Computed values

| formula | symmetry | theory | surface energy [J/m²] |
|---|---|---|---|
| Pb2ScSbO6(101) surface | Imm2 | DFT-r2SCAN | 1.05 |